Computed values

HSE06 gives the lanthanum rhodium oxide LaRh2O6 (No. 162) (+1.2% biaxial strain in the (10-10) plane) a net magnetic moment of 0.3 μB per atom. LDA gives the manganese iron silicide MnFe2Si3 (No. 65) a net magnetic moment of 0.6 μB per atom. MS2 gives NiAg3 (P4/nmm) a net magnetic moment of 0.1 μB per atom. PBEsol gives Ni7Sn intermetallic (No. 187) a net magnetic moment of 0.3 μB per atom. LDA predicts that the iron ruthenium gold oxide FeRuAu2O8 (No. 82) has a net magnetic moment of 0.1 μB per atom. HSE06 predicts that Fe3Co2Ni7 intermetallic (No. 5) has a net magnetic moment of 1.5 μB per atom. PBEsol+SOC gives MnAu4Mg3 (I4/mmm) a net magnetic moment of 0.5 μB per atom. r2SCAN+D3(BJ) predicts that TaVW6S12Se4 (No. 44) has a net magnetic moment of 0.1 μB per atom. PBEsol predicts that Fe5CoNi (Cm) (-1.5% biaxial strain in the (100) plane) has a net magnetic moment of 2.2 μB per atom. LDA predicts that MnRu2In3 intermetallic (No. 123) (on the lattice of MnCo2In3) has a net magnetic moment of 0.4 μB per atom. PBEsol predicts that the neptunium boride NpB2 (No. 191) has a net magnetic moment of 0.0 μB per atom. In the lab, it shows a saturation moment per atom of 0.1 μB (AlB2 type, approximate, magnetization). LDA+U predicts that the manganese palladium platinum oxide MnPdPtO6 (No. 163) (spins alternating (0001) planes) has a net magnetic moment of 0.0 μB per atom.